Calculated properties

According to GGA-PBEsol, Cu solute at the fcc Rh Σ5 (001) twist boundary (solute concentration per unit boundary area: 1.38 nm⁻²) (remark: the same calculation in r2SCAN missed its lab check) has a min. E_seg, E(most stable segregation site) − E(most stable site in bulk Rh) of -0.24 eV.